Computed values

According to LDA on r2SCAN+rVV10 geometries, a short-circuited TiN(111)/Al₀.₆₇Sc₀.₃₃N(0001)/TiN(111) capacitor with a wurtzite film and Ti-terminated electrodes (8 cation planes thick, ordered alloy with zigzag chains of the rarer cation, rock-salt TiN strained to fit the film, abrupt single-domain model, polarized from bottom to top, with one N vacancy in the layer of cation plane 5 from the bottom, one per 55 Å², neutral cell) (remark: not checked against measurements; the electrode is strained by up to 5.6%) has an uncorrected vacancy formation energy referenced to N₂ at 0 K of 4.77 eV. At the r2SCAN+rVV10 level, the ligand transfer Cl* + Hacac → acac* + HCl, which hands acac to a top Zn atom (originally bonded to 4 Cl) on (100) surface of δ-ZnCl₂ (1.82 nm² cell) (remark: not checked against measurements) shows a binding energy of the reactant on the surface before reaction (negative if bound) of -0.76 eV, a final-state energy before desorption, relative to the separated reactants of 0.43 eV and a reaction energy with the surface in its lowest-energy configuration found, separated reactants to separated products of 0.36 eV. According to DFT (r2SCAN), SiC (P63mc) (wurtzite structure, in shear on (10-10) along [-12-10], other stresses relaxed) has a min. Si-C distance at max. stress (neighbors defined at zero strain) of 1.82 angstrom and a maximum Si–C bond length at peak stress (bonds as defined in the unstrained crystal) of 1.99 angstrom. At the r2SCAN with a full core hole level, an O atom (neighbours Ga at 1.83 Å (which has 4 O), Ga at 1.85 Å (4 O), Zn at 1.98 Å (4 O)) in amorphous oxide of Ga and Zn in the atomic ratio 2:1 (defect-free, quenched sample 6, 1 eV broadening, energy scale calibrated to ZnO's measured peak) (remark: such values missed their lab check; a learned potential made the glass) shows an onset energy of the oxygen K-edge NEXAFS spectrum at the 0.25 Mb level of 532.63 eV, an O K-edge absorption centroid position in the 528–548 eV window of 538.85 eV, a location of the 1st of 3 maxima in the O K-edge absorption cross-section of 534.3 eV, an energy of the 2nd of 3 peaks in the O K-edge XANES of 539.5 eV and a position of the 3rd of 3 oxygen K-edge X-ray absorption peaks of 542.9 eV. At the HISS level, interstitial O atom in the vicinity of the a-HfO₂/a-In₂O₃ interface (3.1 Å into the amorphous HfO2 from interface 1, bonded to 3 Hf at charge 0, bonded to 3 Hf at charge -2) (remark: one site in one model; includes a wider rearrangement of the stack; the defect moves or rebonds away from this site; not converged with the cell's size; its depth differs with its charge; the same calculation in HSE06 missed its lab check) shows a 0/-2 CTL referenced to the VBM of amorphous In₂O₃ of 1.92 eV. According to HSE06 on r2SCAN+rVV10 geometries, a t-HfO₂ (110) slab in vacuum (P42/nmc, 8 cation layers) (indexed on a 3.6 × 3.6 × 5.2 Å cell, bare) (remark: not checked against measurements; it may have no barrier to the lower form; only metastable; the k-mesh can miss a band edge) has an electron affinity χ referenced to the bulk CBM on the side with the higher vacuum level of 2.69 eV and an electron affinity χ of the lower-E_vac face, referenced to the bulk conduction band minimum of 2.61 eV. According to DFT (PBEsol), zinc telluride (ZnTe) (F-43m) (in shear on (111) along [11-2], other stresses relaxed) has a true shear stress at a shear strain of 42% of 3.17 GPa, a true shear stress at a shear strain of 45.5% of 3.16 GPa, a true shear stress at a shear strain of 49% of 3.14 GPa and a true shear stress at a shear strain of 52.5% of 3.02 GPa. At the LC-ωPBE-D3(BJ)/SMD//B3LYP-D4 level, the aqueous cleavage of the Si-Sb bond of SiH2(OH)-SbH2 (a cluster model of antimony-doped silicon) by water (helped by NH3) (3 further explicit waters, etchant at 1 mol/L, associative path) (remark: this method missed its lab check; the change with temperature is unreliable) shows a log10 of the Eyring rate constant per bond (s⁻¹) at 80 °C and 1 M etchant of 2.9. At the DFT (r2SCAN) level, an O atom (bonded to 4 In at 2.17 to 2.26 Å) in amorphous oxide of In and Ga in the atomic ratio 2:1 (defect-free, quenched sample 7) (remark: such values missed their lab check; a learned potential made the glass) shows a ¹⁷O C_Q of -2.93 MHz and a η_Q of 0.60. According to r2SCAN + transition-state theory with a kT/h prefactor, a Si dangling bond (backed by three O) near the interface of SiO2 on Si0.5Ge0.5(001) strained to Si (3.6 Å into the amorphous SiO2 from interface 2, total charge 0, reaction: Si-H + H2O → Si-OH + H2) (remark: one path at one site in one model; an end point may not be fully relaxed; the products have a lower arrangement; not checked against measurements) has a log10 of the ZPE-corrected reverse rate constant in s⁻¹ at 125 °C of -12.6 and a log10 of the ZPE-corrected reverse rate constant in s⁻¹ at 400 °C of -2.0. At the optB86b-vdW on r2SCAN geometries level, bismuth diffusion via vacancies in copper dialuminide (CuAl₂) (I4/mcm) (on Al's site, paired with a vacancy of Al, rich limits set by the pure elements or spontaneous vacancies, ignoring other compounds) (remark: the same calculation in r2SCAN missed its lab check; an upper bound; diffusion in real samples may be far faster) shows a Cu-rich activation energy for diffusion via equilibrium vacancies of 1.54 eV and an Al-rich activation energy for diffusion via equilibrium vacancies of 1.78 eV. At the DD-RSH-CAM level, iridium substituting for aluminum (IrAl) in ordered In₀.₂₅Al₀.₇₅As (P-43m) (an ordered alloy) shows a lowest stable defect charge state of -2 e. At the rev-vdW-DF2 level, the reaction Ir(cod)(Cp)* → Ir(cyclo[CCH2CH2CHCHCH2CH2CH])(Cp)* + H* on Ir(211) precovered with 7.7 NH per nm² (1.82 nm² cell, cod: 1,5-cyclooctadiene) shows a TS C···H distance (bond cleavage) of 1.51 angstrom, a magnitude of the TS imaginary frequency with the slab atoms held fixed of 882 cm⁻¹, a net atomic Bader charges summed over the adsorbate in the transition state of -0.03 e and a zero-point energy correction to the forward activation energy of -0.18 eV. According to HSE06 on r2SCAN geometries, an O atom (neighbours Ga at 1.83 Å (which has 4 O), Ga at 1.85 Å (3 O), Ga at 2.02 Å (5 O); 3.01 Å from the defect) at an O vacancy (charge +1; the missing O was bonded to 3 Ga; nearest metals Ga at 1.9 Å, Ga at 2.0 Å, Ga at 2.4 Å, Ga at 2.9 Å and In at 3.7 Å) in amorphous In-Ga oxide (In:Ga = 1:5) (remark: not checked against measurements; a learned potential made the glass; this form is never the stable one in HSE06) has a Fermi contact coupling A_iso of ¹⁷O of -29.8 MHz, a principal value of A(¹⁷O) with the smallest magnitude of -20.9 MHz, an intermediate-magnitude principal value of the ¹⁷O hyperfine tensor of -21.3 MHz and a ¹⁷O HFC tensor principal value of greatest magnitude of -47.3 MHz. According to hybrid DFT (HSE06), O interstitial near the polar-face interfaces of SiO₂ on 4H-SiC, model 3 (4.6 Å into the 4H-SiC from interface 1, the Si face, (0001), of 4H-SiC against SiO2, bonded to 1 C + 1 Si at charge 0, bonded to 3 Si at charge -2) (remark: one site in one model; shallow levels aren't counted) has an equilibrium charge state for E_F = E_VBM of 4H-SiC of 0.00 e and a stable charge state at the CBM of 4H-SiC of -2 e. At the DFT (PBEsol) level, the band of the Si-O stretch of O bonded to Hf and Si (mixed with the Hf-O stretch of O bonded to Hf and Si; one mode per cell) at the reacting site before the step O-H* + O-HfCl3* → (O)2HfCl2* + HCl (earlier: HfCl4 binds at O-H and loses Cl as HCl) on Si(100)-(2×1) surface made up of H–Si–Si–OH dimers with all OH groups on one side of the row (1.2 nm² cell) shows a harmonic frequency of 908 cm⁻¹. At the rev-vdW-DF2 level, Al(acac) on the Pt(111) surface (acac: acetylacetonate) (remark: this method missed its lab check) shows a formation energy taking Al(s), CH₄(g), H₂O(g) and H₂(g) as the reference states of 1.10 eV. At the LAK on r2SCAN geometries level, a Zn atom (bonded to 4 O; 3.19 Å from the defect) at an O vacancy holding two H (charge +2; as one H on metal and a hydroxyl; the missing O was bonded to 1 Ga and 3 Zn; nearest metals Ga at 1.6 Å, Zn at 2.1 Å, Zn at 2.1 Å, Zn at 2.6 Å and In at 3.4 Å) in amorphous In-Ga-Zn oxide (In:Ga:Zn = 1:3:6) (remark: such values missed their lab check; a learned potential made the glass) shows a C_Q(⁶⁷Zn) of 31.0 MHz. At the hybrid DFT (HSE06) level, chromium substituting for boron (CrB) in c-boron nitride (charge 0, spin 3/2, about C2v symmetry, nucleus: B with 4 N at 1.49 to 1.58 Å, 2.64 Å from the atom with the most spin, mean of 2 alike) shows a C_Q(¹¹B) of 0.34 MHz, a quadrupolar asymmetry parameter η_Q of 0.86, a Voronoi spin population of the atom of 0.016 electrons, an integrated s spin density inside the atomic PAW sphere of 0.001 electrons and a local p-channel spin population (PAW-sphere projection) of 0.002 electrons. According to DD-PBE0 on HSE06 geometries, zirconium substituting for aluminum paired with zirconium substituting for aluminum (ZrAl–ZrAl) in wurtzite aluminum nitride (charge +1, spin 1/2, about Cs symmetry, nucleus: Zr with 4 N at 2.04 to 2.09 Å, part of the defect and with the most spin, mean of 2 alike) (remark: hardly checked against measurements for such a metal; much of the isotropic part may be the PAW potential's error; the isotropic part is numerically unsure by about 3 MHz; the orbital term is left out, and may be large; the isotropic part lacks core polarization) has a ⁹¹Zr isotropic hyperfine coupling constant of -5.02 MHz. According to r2SCAN+rVV10, antipolar orthorhombic (Pbca) Hf0.75Zr0.25O2 with Ti on 6.25% of the cation sites (stress-free, one quasi-random Hf23Zr7Ti2O64 cell) has an effective CN of Ti of 6.4, a d_mean(Ti), bond length of 2.043 angstrom, an effective CN of Hf of 6.9, a d_mean(Hf), bond length of 2.132 angstrom, an effective CN of Zr of 6.9 and a d_mean(Zr), bond length of 2.144 angstrom. According to B3LYP-D4/C-PCM, the first intermediate in the aqueous cleavage of the Si-O bond of Si(CH3)2(OH)-OSi(OH)3 (a cluster model of a low-k organosilicate) by H2PO4⁻ (3 further explicit waters, etchant at 1 mol/L, associative path; at this point: adduct) has a r(Si–O_leaving) of 1.758 angstrom. According to DFT (LDA), cation-codoped polar orthorhombic Hf₀.₅Zr₀.₅O₂ containing Y (6.25% of cation sites) and Ta (6.25% of cation sites) (clamped to the polar phase's (001) plane at 0% biaxial strain, in its own lowest orientation, one quasi-random Hf14Zr14Y2Ta2O64 cell) (remark: not checked against measurements) has a shortest pseudocubic lattice parameter of 5.007 angstrom, a length of the middle pseudocubic axis of 5.024 angstrom and a largest pseudocubic lattice parameter of 5.202 angstrom. At the DFT (r2SCAN) level, (111) cleavage of gallium(III) arsenide (GaAs) (F-43m) (cut between atomic planes 2.46 Å apart, with Ga outermost on one side and As on the other) (remark: may depend on the slab's thickness) shows a rigid separation energy in the large-separation limit of 2.703 J/m².